Computed values

scalar-relativistic MP2 gives a single gas-phase pair of neutral Zn and Ru atoms (lowest state found, impact parameter b = 0, vs. Ecm) (remark: not checked against measurements) a classical turning point at 1 eV of 1.903 Å, a classical turning point at 3 eV of 1.773 Å, a classical turning point at 10 eV of 1.563 Å, a classical turning point at 30 eV of 1.325 Å, a classical turning point at 100 eV of 1.061 Å and a classical turning point at 300 eV of 0.829 Å.
HSE06 predicts that LaPtGe (space group I4₁md) (r2SCAN-optimized geometry) has a ballistic conductance per unit area across the (001) plane of 0.262 ×10¹⁵ S/m², a ballistic conductance per unit area across the (100) plane of 0.328 ×10¹⁵ S/m², a ballistic conductance per unit area across the (110) plane of 0.378 ×10¹⁵ S/m², a ballistic conductance per unit area across the (101) plane of 0.332 ×10¹⁵ S/m² and a ballistic conductance per unit area across the (111) plane of 0.377 ×10¹⁵ S/m².
HSE06 on r2SCAN geometries gives an O atom (bonded to 2 In, 1 Ga and 1 Zn; 3.59 Å from the defect) at an O vacancy holding one H (charge -1; as H on metal; the missing O was bonded to 2 In, 1 Ga and 1 Zn; nearest metals In at 1.8 Å, In at 1.9 Å, In at 2.7 Å, In at 3.3 Å and Ga at 3.6 Å) in amorphous InGaZnO_x (In/Ga/Zn molar ratio 5/1/3) (remark: such values missed their lab check; a learned potential made the glass; it may ionize in a larger cell; metals trap two of the electrons, and in HSE06 such forms are almost never as stable as charge +1) a C_Q (e²qQ/h) of ¹⁷O of 2.58 MHz.
transition-state theory on rev-vdW-DF2//r2SCAN+rVV10 predicts that the reaction BCl3(g) + H* → BCl2* + HCl(g) (exchange with a surface group; the two bonds swap partners) at a surface Ge atom on H-covered Ge(001)-2×1 (2.56 nm² cell) (remark: not checked against measurements) has a log rate (base 10, s⁻¹ per free site) with the gas at 1 Torr as the initial state, at 300 °C of -6.9, a log rate (base 10, s⁻¹ per free site) with the gas at 1 Torr as the initial state, at 400 °C of -5.5, a log rate (base 10, s⁻¹ per free site) with the gas at 1 Torr as the initial state, at 500 °C of -4.4, a log10 k_ads→TS (k in s⁻¹) at 300 °C of 2.2, a log10 k_ads→TS (k in s⁻¹) at 400 °C of 3.9 and a log10 k_ads→TS (k in s⁻¹) at 500 °C of 5.1.
optB88-vdW//rev-vdW-DF2 gives CHOH(ads) on F-precovered Mo(110) with an F areal density of 10.7 × 10^14 cm⁻² (periodic surface cell of 1.12 square nanometres) (remark: the same calculation in rev-vdW-DF2 missed its lab check on clean surfaces; the layer rearranges into a higher form than its reference, and a lower one may exist; an adsorbed state may be short-lived; the layer has a lower arrangement that the search missed) a ΔΔE_ads vs. clean surface (positive = weaker binding) of 0.07 eV.
B3LYP-D4/C-PCM gives transition state 3 in the aqueous-phase Zr–O scission of the ZrO₂ model cluster ZrF₃-OZr(OH)₃ by H₃PO₄ (3 further explicit waters, etchant at 1 mol/L, a path on which the metal first binds the new group; at this point: Zr-O forms) a Zr–O(leaving group) distance of 2.137 Å, an imaginary frequency magnitude of 46 1/cm, a Zr-O distance (forming bond) of 3.293 Å and an angle between the forming bond and the leaving-group bond of 83 deg.
r2SCAN gives an O atom (bonded to 3 In and 1 Ga; 3.15 Å from the defect) at an O vacancy (charge +2; the missing O was bonded to 1 In and 2 Ga; nearest metals Ga at 1.9 Å, In at 2.5 Å, Ga at 2.7 Å, In at 3.4 Å and Ga at 3.5 Å) in amorphous In-Ga oxide (In:Ga = 1:1) (remark: such values missed their lab check; a learned potential made the glass; includes a lasting rearrangement of the glass; the sign means little, as η is near 1) a C_Q (e²qQ/h) of ¹⁷O of 3.01 MHz and an asymmetry parameter of the nuclear quadrupole interaction of 0.97.
PBE0-D3(BJ)//ωB97X-D3(BJ) gives the electron-induced heterolysis MoCl₅(NCO) → MoCl₅⁺ + NCO⁻ in the gas phase (remark: not checked against measurements) a minimum energy thermochemically required for the reaction at 0 K of 7.42 eV.
r2SCAN+rVV10 predicts that Ti/GaSe monolayer with one upper-face Se monovacancy (one Ti atom, no substrate) (most stable binding configuration) (remark: a lower state that displaces an atom of the sheet isn't counted) has an atom height above the monolayer mid-plane of 0.08 Å, a Bader charge on the Ti atom of 1.18 e, a Hirshfeld moment on Ti of 0.00 Bohr magnetons, a spin moment of the whole cell (N↑ − N↓) of 0 Bohr magnetons, a minimum Ti–Ga distance of 2.49 Å and a minimum Ti–Se distance of 2.73 Å.
r2SCAN+rVV10 predicts that a full inhibitor layer of trimethoxy(propyl)silane (bound by Si(nPr)(OMe)3 + H* → SiC5H13O2* + CH4O) on amorphous SiO2 with 4.1 OH per nm² (1.45 nm² cell, 2.8 molecules per nm²) (remark: one patch of a glass that a learned potential made; the slab has a lower form; this layer may not form) has an average Si-O bond length to the surface of 1.64 Å, a mean fragment charge (Bader) for the largest adsorbed piece of a molecule of 0.86 e and a shift in the slab cell's dipole moment on inhibitor coverage, relative to the uninhibited surface (positive end towards vacuum counted as positive) of 0.59 e Å.
rev-vdW-DF2 gives Ru(CH3NC(CH3)NCH2)(Me-amd)(CO)2 adsorbed on Al-terminated RuAl(100) (Me-amd: N,N'-dimethylacetamidinate) (remark: some starts fell apart, so it may be short-lived) a net adsorbate charge (Bader partitioning of the electron density) of -3.14 e, a ΔΦ upon adsorption (1 adsorbate per 1.61 nm²) of 0.03 eV and a highest unscaled harmonic adsorbate frequency ω_max of 3102 1/cm.
r2SCAN+rVV10 gives initially bare β-Si3N4(10-10), after replacing 2.3 N per nm² by 3 F each (1.32 nm² cell) (remark: a rebuilt layer, which a real surface needn't reach) an avg. Bader partial charge, added F on 1 Si of -0.86 e and an average F-Si distance for added F with 1 bonded Si neighbors of 1.573 Å.
PBEsol + Boltzmann transport with electron-phonon scattering predicts that YPtP (space group P-6m2) (remark: the same calculation in r2SCAN missed its lab check) has a phonon-limited electrical resistivity along a at 295 K of 31.9 uOhm cm, an electron-phonon resistivity at 295 K along [001] of 25.7 uOhm cm, a resistivity due to phonon scattering at T = 295 K (1/σ_avg, with σ averaged over directions) of 29.5 uOhm cm and a λ_mfp at 295 K, from ρλ/ρe-ph of 5.70 nm.
HSE06 ΔSCF on r2SCAN geometries gives an O atom (neighbours Ga at 1.84 Å (which has 4 O), Ga at 1.84 Å (4 O), Ga at 2.00 Å (5 O)) in amorphous Ga2O3 (defect-free, quenched sample 4) (remark: not checked against measurements; a learned potential made the glass) an O 1s core-level shift (CLS) from the mean O binding energy in the pristine film of 0.14 eV.
HISS predicts that a Ga dangling bond (back-bonds to two As and one O) near Al₂O₃ on In₀.₅Ga₀.₅As(001) with a cation-terminated surface (0.5 Å into the In0.5Ga0.5As from interface 2, the lower cation-terminated (001) face of In0.5Ga0.5As against Al2O3, total charge +1, reaction: Ga-H → bare Ga + H in a nearby bond) (remark: one path at one site in one model; the bonds that change differ from those named; an end point may not be fully relaxed; the products have a lower arrangement; not checked against measurements) has an energy of the final state relative to the neutral passivated site alone and a hole at the valence edge of In0.5Ga0.5As of 0.79 eV.
HSE06 on r2SCAN geometries gives GaAs (F-43m) with Ge replacing 3.7% of the Ga atoms (8.1×10²⁰ cm⁻³) (periodic charge-neutral doping, pristine r2SCAN lattice constants, SOC not included) (remark: not checked against measurements) a calculated energy gap of the pure host crystal of 1.318 eV.
r2SCAN with spin–orbit coupling + Boltzmann transport with a constant relaxation time predicts that Ba₅Ga₅Sn (space group P6̄m2) (r2SCAN-optimized geometry) (remark: the same calculation in r2SCAN missed its lab check on Hall coefficients for a constant mean free path; may not be converged) has an initial slope dρ_H/dB of the ordinary Hall resistivity for B ∥ a at 295 K (negative if electron-like) of 8.40 ×10⁻¹⁰ m³/C, a RH (ordinary, B → 0, B ∥ c, T = 295 K, negative if electron-like) of -11.2 ×10⁻¹⁰ m³/C and a low-field ordinary Hall constant at 295 K, averaged over field directions (positive if hole-like) of 1.87 ×10⁻¹⁰ m³/C.
PW6B95-D3(BJ)//ωB97X-D3(BJ) gives the reactant complex of the gas-phase reaction MoCl5 + HOSiH2OSiH2OH → Mo(OSiH2OSiH2OH)Cl4 + HCl (doublet; second reactant: a molecular model of a pair of neighbouring silanols; surface modeled: silica) (remark: not checked against measurements) a relative enthalpy at 298 K (vs. separated reactants) of -69.1 kJ mol⁻¹.
HSE06 on r2SCAN+rVV10 geometries predicts that HfO₂ + 12.5 at.% Sc (cation basis), orthorhombic Pbca, antipolar, with 3.12% of O sites empty to balance the dopant charge (zero stress, one Hf₂₈Sc₄O₆₂ special quasirandom structure (SQS)) (remark: not checked against measurements) has an energy relative to the polar orthorhombic Pca2_1 phase of -5.3 meV per formula unit.
PBEsol gives a C dopant on a Zr site in monoclinic zirconia (charge q = 0, off-site relaxation of C, quasi-interstitial beside the vacant site) a closest C···Zr contact distance among Zr atoms adjacent to C or to its site before relaxation of 2.59 Å, a radial force constant for the shortest C–Zr contact (counting Zr atoms neighbouring C or its unrelaxed site) of 7.5 eV/Å², a C–O distance (5th nearest O among the neighbors of C and of its original site) of 3.12 Å, a C–O stretching force constant for the 5th nearest O among the neighbors of C and of its initial site of -0.9 eV/Å², a C–O distance (6th nearest O among the neighbors of C and of its original site) of 3.26 Å and a C–O stretching force constant for the 6th nearest O among the neighbors of C and of its initial site of -0.9 eV/Å².
r2SCAN predicts that Hf on In's site next to Hf on In's site in InGaZnO4 (space group P2/m) (Ga and Zn ordered in rows, charge +2, on the In site with 6 O at 2.17 to 2.23 Å) (remark: such values missed their lab check, which had only other elements) has a mean initial-state Zn 2p binding energy shift of 2 atoms at 3.1 Å from the defect centre, relative to the pristine crystal of 0.61 eV and a mean initial-state Ga 2p binding energy shift of 2 atoms at 6.0 Å from the defect centre, relative to the pristine crystal of 0.71 eV.
PBE0-D3(BJ)/SMD//B3LYP-D4 gives the reaction of Si(NH₂)₃-NH₂ (Si3N4 cluster model) with two HF in water to break the Si–N bond (3 additional explicit water molecules, 1 M preassociated etchant, associative pathway) (remark: this method missed its lab check) a free energy of the pre-reaction complex with respect to the isolated reactants at 25 °C of -21.9 kJ mol⁻¹, a first transition-state free energy referenced to the reactants at infinite separation (silicon–fluorine bond formation, 25 °C) of -0.2 kJ mol⁻¹, a Gibbs energy change from the separated reactants to the first intermediate (adduct) at 25 °C of -51.1 kJ mol⁻¹, a Gibbs free energy of TS2 (2 H transfers) relative to the separated reactants at 25 °C of -50.7 kJ mol⁻¹, a ΔG(IM2) relative to isolated reactants (adduct, T = 25 °C) of -87.9 kJ mol⁻¹ and a relative Gibbs energy of TS3 (Si-N scission, 25 °C, separated reactants = 0) of -45.7 kJ mol⁻¹.
r2SCAN predicts that a Zn atom (bonded to 4 O; to 5 O without the defect; 2.11 Å from the defect) at an O vacancy (charge 0; the missing O was bonded to 2 In and 2 Zn; nearest metals In at 1.7 Å, Zn at 2.1 Å, In at 2.2 Å, Zn at 2.6 Å and Ga at 3.2 Å) in amorphous InGaZnO_x (In/Ga/Zn molar ratio 3/1/1) (remark: not checked against measurements; a learned potential made the glass; with the core hole its sign may differ) has an initial-state zinc 1s core-electron binding energy minus its mean value in the film without defects of 0.57 eV and an initial-state Zn 1s core-level shift (CLS) from the same atom's binding energy in the pristine structure of 0.97 eV.
rev-vdW-DF2 on r2SCAN+rVV10 geometries predicts that one Mg atom on free-standing graphene with a divacancy whose 4 rim atoms each carry one H (remark: not checked against measurements) has a barrier to cross the sheet from its landing position of 1.74 eV.
ωB97M-V//r2SCAN+rVV10 gives the reaction [C5H7O2]* + MoO2Cl2 → Cl* + [C5H7O2]MoO2Cl* at a full inhibitor layer of acetylacetone (enol) (bound by Hacac + OH* → C5H7O2* + H2O; 2.0 per nm²), less one molecule per cell, on amorphous TiO₂ with 4.1 OH/nm² (1.46 nm² periodic slab model) (remark: not checked against measurements; one patch of a glass that a learned potential made) a transition-state energy relative to the separated reactants of 0.10 eV, a transition-state energy relative to the adsorbed state of 1.18 eV and a reaction energy to the adsorbed products, relative to the separated reactants of -0.89 eV.
r2SCAN-D4//ωB97X-D3(BJ) predicts that the gas-phase conversion of HfCl₄ to Hf(SiH₃)Cl₃ via silylation by Si₂H₆ with release of SiH₃Cl (remark: not checked against measurements) has a ΔH‡(298 K) relative to separated reactants on the singlet surface of 149.4 kJ mol⁻¹.
LDA predicts that (Li, P)-codoped w-GaN with Li on 12.5% and P on 12.5% of cation sites (zero stress, one Ga₃₆Li₆P₆N₄₈ special quasirandom structure (SQS)) (remark: not checked against measurements) has a lattice parameter a of 3.125 Å and a c-axis lattice parameter of 5.115 Å.
DD-r2SCAN predicts that a Tc dopant on an Al site in w-aluminum nitride (lowest-energy configuration for each charge state) (remark: not checked against measurements) has a lowest principal elastic dipole moment at charge +1 and EF = Ev (positive sign: defect expands the lattice) of 3.7 eV, a P2 (principal elastic dipole components ordered P1 ≤ P2 ≤ P3, positive = expansive), q = +1, EF = E_VBM of 5.4 eV and a most positive principal value of the elastic dipole tensor for charge state +1, Fermi level pinned at the VBM (positive for an expansive defect) of 6.8 eV.
r2SCAN+rVV10 predicts that a free-standing (110) film of 6 cation layers cut from tetragonal (P42/nmc) Hf0.5Zr0.5O2 (indexed on a 3.6 × 3.6 × 5.2 Å cell, Hf and Zr in alternate planes, at -3% biaxial strain, bare) (remark: not checked against measurements) has an in-plane stress along the 4.91 Å cell edge in the bulk crystal at the same strain (tensile positive) of -18.27 GPa, a σyy of the identically strained bulk (in-plane y ⊥ 4.91 Å lattice vector, tensile > 0) of -14.17 GPa and an unsigned in-plane shear stress of the strain-matched bulk in the direction of the 4.91 Å cell edge of 0.00 GPa.
r2SCAN+rVV10 gives an otherwise bare In₂O₃(111) slab in the bixbyite structure carrying 10.1 adsorbed HBr per nm² (in-plane supercell area: 1.78 nm2) (remark: a rebuilt layer, which a real surface needn't reach; from a provisional projection) a pre-modification mean ICOHP of the back bonds to O that survive, at surface In that becomes bonded to 1 added Br of -3.78 eV and an average In-O back-bond ICOHP after surface modification (unbroken bonds, surface In with 1 added Br) of -3.43 eV.
r2SCAN-D4//ωB97X-D3(BJ) gives the gas-phase dissociative electron attachment e⁻ + GaHMeCl → GaHMe + Cl⁻ (remark: not checked against measurements) a minimum energy thermochemically required for the reaction at 0 K of 1.05 eV.
r2SCAN+rVV10//rev-vdW-DF2 predicts that hydrogen transfer from adsorbed Ta(NH₃)Cl₄ to the N-terminated ε-TaN(101̄1) surface to form adsorbed Ta(NH₂)Cl₄ (remark: the same calculation in rev-vdW-DF2 missed its lab check) has an intrinsic activation energy of the surface step, from the adsorbed reactant of 1.19 eV.